Simulation summary

Compound  Case  Method  Remark  Result
amorphous Si3N4 with 4.3 NH2 and 4.3 NH per nm², carrying the product of N-H* + MoCp2H2 → N-MoH2(C5H5)* + CpH  reaction MoH2(C5H5)* + H2 → MoH3(C5H5)* + H* (with that H on an atom that held the fragment), in-plane cell area 1.16 nm², pressure of the gas 10 Pa  transition-state theory on optB88-vdW//r2SCAN+rVV10  not checked against measurements; includes a rearrangement of the surface; its edge-sharing tetrahedra may be unusually reactive; one patch of a glass that a learned potential made; the product can fall back, so it assumes a further step that takes 1 s; the slab has a lower form  lg(r_net / s⁻¹) per site, competing pathways excluded, T = 150 °C -12.4; lg(r_net / s⁻¹) per site, competing pathways excluded, T = 250 °C -12.1; lg(r_net / s⁻¹) per site, competing pathways excluded, T = 350 °C -11.9; lg(r_net / s⁻¹) per site, competing pathways excluded, T = 450 °C -11.7
amorphous SiO2 surface with an OH density of 4.1 nm⁻²  reaction O-H* + Ru(EtCp)2 → O-Ru(EtCp)* + EtCpH (Ru(EtCp)2 = bis(ethylcyclopentadienyl)ruthenium) at a full inhibitor layer of (tert-butyl)(dimethylamino)dimethylsilane (bound by SiMe2(tBu)(NMe2) + H* → SiC6H15* + C2H7N; 2.1 per nm²), less one molecule per cell,, in-plane cell area 1.45 nm², pressure of the gas 10 Pa  transition-state theory on r2SCAN+rVV10  not checked against measurements; a higher saddle may lie on the way; an unconfirmed saddle; one patch of a glass that a learned potential made; the slab has a lower form; with estimated vibrations  lg(r_net / s⁻¹) per site, competing pathways excluded, T = 150 °C -22.7; lg(r_net / s⁻¹) per site, competing pathways excluded, T = 250 °C -19.0; lg(r_net / s⁻¹) per site, competing pathways excluded, T = 350 °C -16.4
bare W(110)  reaction [C4H9S]* + Hf(OiPr)4 → OiPr* + [C4H9S]Hf(OiPr)3 (Hf(OiPr)4 = tetraisopropoxohafnium) at a full inhibitor layer of butanethiol (bound by BuSH → C4H9S* + ½ H2; 6.1 per nm²), less one molecule per cell,, 1.48 nm² cell, gas at 10 Pa  transition-state theory on rev-vdW-DF2//r2SCAN+rVV10  not checked against measurements; from a constrained structure, not a true saddle; the final products' energy is unknown; the reference layer relaxed to a lower form; with estimated vibrations  lg(r_net / s⁻¹) per site, competing pathways excluded, T = 150 °C -81.8; lg(r_net / s⁻¹) per site, competing pathways excluded, T = 250 °C -67.2; lg(r_net / s⁻¹) per site, competing pathways excluded, T = 350 °C -57.3
Mo native oxide, modeled as a-MoO3 with 4.1 OH/nm²  reaction C4H12NSi* + H2 → C4H13NSi + H* at a full inhibitor layer of bis(dimethylamino)dimethylsilane (bound by SiMe2(NMe2)2 + H* → SiC4H12N* + C2H7N; 2.0 per nm²), in-plane cell area 1.46 nm², pressure of the gas 10 Pa  transition-state theory on optB88-vdW//r2SCAN+rVV10  r2SCAN+rVV10 missed its lab check on layers' densities and losses; from a constrained structure, not a true saddle; one patch of a glass that a learned potential made; with estimated vibrations  lg(r_net / s⁻¹) per site, competing pathways excluded, T = 150 °C -16.6; lg(r_net / s⁻¹) per site, competing pathways excluded, T = 250 °C -12.6; lg(r_net / s⁻¹) per site, competing pathways excluded, T = 350 °C -9.9; lg(r_net / s⁻¹) per site, competing pathways excluded, T = 450 °C -7.9
amorphous HfO2 with 6.7 OH per nm²  reaction O-H* + MoO2Cl2 → O-MoO2Cl* + HCl at a full inhibitor layer of 3-hexyne (bound by hexyne + H* → C6H11*; 2.5 per nm²), less one molecule per cell,, 1.19 nm² cell, gas at 10 Pa  transition-state theory on HSE06-D3(BJ)//r2SCAN+rVV10  not checked against measurements; from a constrained structure, not a true saddle; one patch of a glass that a learned potential made; with estimated vibrations  lg(r_net / s⁻¹) per site, competing pathways excluded, T = 250 °C 4.2; lg(r_net / s⁻¹) per site, competing pathways excluded, T = 400 °C 4.2; lg(r_net / s⁻¹) per site, competing pathways excluded, T = 550 °C 4.1
wurtzite-structure (B4) CoO(0001) with 5.7 bridging OH per nm², standing in for the native oxide of cobalt  reaction MoO2Cl2 → MoO2Cl* + Cl* at a full inhibitor layer of aniline (bound by aniline + OH* → C6H6N* + H2O; 3.6 per nm²), in-plane cell area 1.40 nm², pressure of the gas 10 Pa  transition-state theory on optB88-vdW//r2SCAN+rVV10  not checked against measurements; a higher saddle may lie on the way; from a constrained structure, not a true saddle; the product can fall back, so it assumes a further step that takes 1 s; this method nearly closes the oxide's gap; with estimated vibrations  lg(r_net / s⁻¹) per site, competing pathways excluded, T = 250 °C -1.9; lg(r_net / s⁻¹) per site, competing pathways excluded, T = 400 °C -1.3; lg(r_net / s⁻¹) per site, competing pathways excluded, T = 550 °C -2.0
clean NiAl (110) facet  reaction MoO2Cl2 → MoO2Cl* + Cl* at a full inhibitor layer of butanethiol (bound by BuSH → C4H9S* + ½ H2; 6.5 per nm²), in-plane cell area 0.92 nm², pressure of the gas 10 Pa  transition-state theory on r2SCAN+rVV10  not checked against measurements; a product has no bond to the surface, and might desorb; an inhibitor lifts off the surface, over an unknown barrier; from a constrained structure, not a true saddle; includes a rearrangement of the surface; the inhibitors move aside, over an unknown barrier; the product can fall back, so it assumes a further step that takes 1 s; the top may be a constrained point on the way into the layer; with estimated vibrations  lg(r_net / s⁻¹) per site, competing pathways excluded, T = 250 °C -8.4; lg(r_net / s⁻¹) per site, competing pathways excluded, T = 400 °C -9.5; lg(r_net / s⁻¹) per site, competing pathways excluded, T = 550 °C -10.3
clean ruthenium (0001) surface  reaction Hf(NMe2)4 → Hf(NMe2)3* + NMe2* (Hf(NMe2)4 = tetrakis(dimethylamido)hafnium) at a full inhibitor layer of CF3C2H4SH (bound by CF3C2H4SH → C3H4SF3* + ½ H2; 5.7 per nm²), less one molecule per cell,, in-plane cell area 1.57 nm², pressure of the gas 10 Pa  transition-state theory on optB88-vdW//r2SCAN+rVV10  not checked against measurements; a surface atom is drawn up, over an unknown barrier; from a constrained structure, not a true saddle; the final products' energy is unknown; the reference layer relaxed to a lower form; with estimated vibrations  lg(r_net / s⁻¹) per site, competing pathways excluded, T = 150 °C -70.9; lg(r_net / s⁻¹) per site, competing pathways excluded, T = 250 °C -58.7; lg(r_net / s⁻¹) per site, competing pathways excluded, T = 350 °C -50.3
amorphous Al2O3 surface with an OH density of 7.2 nm⁻²  reaction O-H* + Mo(NtBu)2(NMe2)2 → O-Mo(NtBu)2(NMe2)* + HNMe2 (Mo(NtBu)2(NMe2)2 = bis(tert-butylimido)bis(dimethylamido)molybdenum) at a full inhibitor layer of ethanol (bound by EtOH + OH* → C2H5O* + H2O; 5.4 per nm²), less one molecule per cell,, in-plane cell area 1.11 nm², pressure of the gas 10 Pa  transition-state theory on r2SCAN+rVV10  not checked against measurements; crowded by its periodic images; from a constrained structure, not a true saddle; one patch of a glass that a learned potential made; the slab has a lower form; the top may be a constrained point on the way into the layer; with estimated vibrations  lg(r_net / s⁻¹) per site, competing pathways excluded, T = 150 °C -22.2; lg(r_net / s⁻¹) per site, competing pathways excluded, T = 250 °C -19.1; lg(r_net / s⁻¹) per site, competing pathways excluded, T = 350 °C -16.9
bare Cu(111)  reaction Si(NCO)4 → Si(NCO)3* + NCO* at a full inhibitor layer of aniline (bound by aniline → C6H6N* + ½ H2; 5.4 per nm²), less one molecule per cell,, 1.48 nm² cell, gas at 10 Pa  transition-state theory on rev-vdW-DF2//r2SCAN+rVV10  not checked against measurements; a higher saddle may lie on the way; a surface atom is drawn up, over an unknown barrier; an unconfirmed saddle; the product can fall back, so it assumes a further step that takes 1 s; with estimated vibrations  lg(r_net / s⁻¹) per site, competing pathways excluded, T = 150 °C -35.3; lg(r_net / s⁻¹) per site, competing pathways excluded, T = 250 °C -31.3; lg(r_net / s⁻¹) per site, competing pathways excluded, T = 350 °C -28.6
Si0.5Ge0.5(100) with Si–Ge dimers each carrying OH on the Si and H on the Ge, the OH alternating sides along the row  reaction Ge-H* + Ru(EtCp)2 → Ge-Ru(EtCp)* + EtCpH (Ru(EtCp)2 = bis(ethylcyclopentadienyl)ruthenium) at a full inhibitor layer of (dimethylamino)trimethylsilane (bound by SiMe3(NMe2) + H* → SiC3H9* + C2H7N; 3.3 per nm²), less one molecule per cell,, in-plane cell area 1.22 nm², pressure of the gas 10 Pa  transition-state theory on r2SCAN+rVV10  not checked against measurements; a higher saddle may lie on the way; from a constrained structure, not a true saddle; one random arrangement of the alloy; the separated products may be too high; with estimated vibrations  lg(r_net / s⁻¹) per site, competing pathways excluded, T = 150 °C -35.2; lg(r_net / s⁻¹) per site, competing pathways excluded, T = 250 °C -28.7; lg(r_net / s⁻¹) per site, competing pathways excluded, T = 350 °C -24.2
clean molybdenum (110) surface  reaction InCp → C5H4In* + H* (by C-H scission; InCp = (cyclopentadienyl)indium) at a full inhibitor layer of aniline (bound by aniline → C6H6N* + ½ H2; 2.6 per nm²), in-plane cell area 1.54 nm², pressure of the gas 10 Pa  transition-state theory on optB88-vdW//r2SCAN+rVV10  not checked against measurements; an unconfirmed saddle; assumes that the H is carried off; the inhibitors move aside, over an unknown barrier; with estimated vibrations  lg(r_net / s⁻¹) per site, competing pathways excluded, T = 150 °C -13.7; lg(r_net / s⁻¹) per site, competing pathways excluded, T = 250 °C -11.1; lg(r_net / s⁻¹) per site, competing pathways excluded, T = 350 °C -9.3
bare C54-TiSi2(001)  reaction C4H12NSi* → CH3* + C3H9NSi* at a full inhibitor layer of bis(dimethylamino)dimethylsilane (bound by SiMe2(NMe2)2 → SiC4H12N* + C2H6N*; 1.3 per nm²), 1.57 nm² cell  transition-state theory on rev-vdW-DF2//r2SCAN+rVV10  r2SCAN+rVV10 missed its lab check on layers' densities and losses; faster ways of decomposing weren't searched; the product can fall back, so it assumes a further step that takes 1 s; the products may lie far above their lowest places; the slab has a lower form; with estimated vibrations  lg(r_net / s⁻¹) per site, competing pathways excluded, T = 150 °C -5.5; lg(r_net / s⁻¹) per site, competing pathways excluded, T = 250 °C -4.6; lg(r_net / s⁻¹) per site, competing pathways excluded, T = 350 °C -4.0; lg(r_net / s⁻¹) per site, competing pathways excluded, T = 450 °C -3.5
clean TiN (100) facet  reaction ZrCp(NMe2)3 → Zr(C5H5)(NMe2)2* + NMe2* (ZrCp(NMe2)3 = (cyclopentadienyl)tris(dimethylamido)zirconium) at a full inhibitor layer of aniline (bound by aniline → C6H6N* + ½ H2; 4.5 per nm²), less one molecule per cell,, in-plane cell area 1.78 nm², pressure of the gas 10 Pa  transition-state theory on rev-vdW-DF2//r2SCAN+rVV10  not checked against measurements; with estimated vibrations  lg(r_net / s⁻¹) per site, competing pathways excluded, T = 150 °C -23.4; lg(r_net / s⁻¹) per site, competing pathways excluded, T = 250 °C -20.3; lg(r_net / s⁻¹) per site, competing pathways excluded, T = 350 °C -18.1
clean rhodium (111) surface  reaction C4H9S* → C4H8 + SH* at a full inhibitor layer of butanethiol (bound by BuSH → C4H9S* + ½ H2; 7.0 per nm²), cell footprint 0.99 nm²  transition-state theory on rev-vdW-DF2//r2SCAN+rVV10  r2SCAN+rVV10 missed its lab check on layers' densities and losses; a higher saddle may lie on the way; a lower path may exist; its electronic state is in doubt; r2SCAN+rVV10's magnetism here may be an artefact; the loss may only thin the layer; with estimated vibrations  lg(r_net / s⁻¹) per site, competing pathways excluded, T = 150 °C -13.5; lg(r_net / s⁻¹) per site, competing pathways excluded, T = 250 °C -8.5; lg(r_net / s⁻¹) per site, competing pathways excluded, T = 350 °C -5.1; lg(r_net / s⁻¹) per site, competing pathways excluded, T = 450 °C -2.6
H-terminated Si(110) (one H per top-layer Si atom)  reaction Si-H* + GeCl4 → Si-Cl* + GeHCl3, in-plane cell area 1.25 nm², pressure of the gas 10 Pa  transition-state theory on ωB97M-V//r2SCAN+rVV10  r2SCAN+rVV10 missed its lab check on sticking probabilities  lg(r_net / s⁻¹) per site, competing pathways excluded, T = 150 °C -19.8; lg(r_net / s⁻¹) per site, competing pathways excluded, T = 250 °C -15.9; lg(r_net / s⁻¹) per site, competing pathways excluded, T = 350 °C -13.3; lg(r_net / s⁻¹) per site, competing pathways excluded, T = 450 °C -11.4
clean CoSi2(111) terminated by a Si-Co-Si trilayer  reaction Ru(tmm)(CO)3 → Ru(tmm)(CO)2* + CO* (Ru(tmm)(CO)3 = tricarbonyl(trimethylenemethane)ruthenium) at a full inhibitor layer of aniline (bound by aniline → C6H6N* + H*; 3.6 per nm²), in-plane cell area 1.10 nm², pressure of the gas 10 Pa  transition-state theory on optB88-vdW//r2SCAN+rVV10  not checked against measurements; a structure isn't fully relaxed; an upper limit; from a constrained structure, not a true saddle; the final products' energy is unknown; the true top may be higher; with estimated vibrations  lg(r_net / s⁻¹) per site, competing pathways excluded, T = 150 °C -22.4; lg(r_net / s⁻¹) per site, competing pathways excluded, T = 250 °C -18.7; lg(r_net / s⁻¹) per site, competing pathways excluded, T = 350 °C -16.1
disordered RuO2 layer on Ru(0001), with 3.8 OH per nm² (a model of ruthenium's native oxide)  reaction HfCp(OMe)3 → Hf(C5H5)(OMe)2* + OMe* (HfCp(OMe)3 = (cyclopentadienyl)trimethoxohafnium), 1.57 nm² cell, gas at 10 Pa  transition-state theory on optB88-vdW//r2SCAN+rVV10  r2SCAN+rVV10 missed its lab check on sticking probabilities; includes a change of the surface's moments; includes a rearrangement of the surface; its electronic state is in doubt; one patch of a glass that a learned potential made; the product can fall back, so it assumes a further step that takes 1 s; the saddle may be that of another motion; with estimated vibrations  lg(r_net / s⁻¹) per site, competing pathways excluded, T = 150 °C -12.1; lg(r_net / s⁻¹) per site, competing pathways excluded, T = 250 °C -9.9; lg(r_net / s⁻¹) per site, competing pathways excluded, T = 350 °C -9.5; lg(r_net / s⁻¹) per site, competing pathways excluded, T = 450 °C -10.9
hydroxylated monoclinic ZrO2 (-111) surface, 4.5 bridging OH/nm², with the reaction product of O-H* + MoO2Br2 → O-MoO2Br* + HBr  reaction MoO2Br* + H2 → (MoO2Br·H2)* (with its H-H bond parted), in-plane cell area 1.33 nm², pressure of the gas 10 Pa  transition-state theory on HSE06-D3(BJ)//r2SCAN+rVV10  not checked against measurements; a structure isn't fully relaxed; its electronic state is in doubt; the product can fall back, so it assumes a further step that takes 1 s; with estimated vibrations  lg(r_net / s⁻¹) per site, competing pathways excluded, T = 150 °C -15.7; lg(r_net / s⁻¹) per site, competing pathways excluded, T = 250 °C -12.2; lg(r_net / s⁻¹) per site, competing pathways excluded, T = 350 °C -9.9; lg(r_net / s⁻¹) per site, competing pathways excluded, T = 450 °C -8.9
clean distorted cubic-phase TaN(100)  reaction MoO2Cl2 → MoO2Cl* + Cl* at a full inhibitor layer of (dimethylamino)trimethylsilane (bound by SiMe3(NMe2) → SiC5H14N* + ½ H2; 1.9 per nm²), in-plane cell area 1.54 nm², pressure of the gas 10 Pa  transition-state theory on optB88-vdW//r2SCAN+rVV10  not checked against measurements; an unconfirmed saddle; its electronic state is in doubt; the ideal slab's distortion is peculiar to this cell; the product can fall back, so it assumes a further step that takes 1 s; with estimated vibrations  lg(r_net / s⁻¹) per site, competing pathways excluded, T = 250 °C 2.3; lg(r_net / s⁻¹) per site, competing pathways excluded, T = 400 °C 2.0; lg(r_net / s⁻¹) per site, competing pathways excluded, T = 550 °C 1.8